non-crystalline HfO₂ with 6.7 surface OH groups per square nanometer, reaction HfCl4 → HfCl4* (between the inhibitors) at a full inhibitor layer of pinacolborane (bound by HBpin + H* → BC6H12O2* + H2; 3.3 per nm²), less one molecule per cell,, in-plane cell area 1.19 nm², pressure of the gas 10 Pa
functional: transition-state theory on rev-vdW-DF2//r2SCAN+rVV10
remark: not checked against measurements; from a constrained structure, not a true saddle; one patch of a glass that a learned potential made; the top may be a constrained point on the way into the layer; with estimated vibrations
base-10 logarithm of the unimolecular rate constant from the adsorbed state in s⁻¹ at 250 °C: 10.1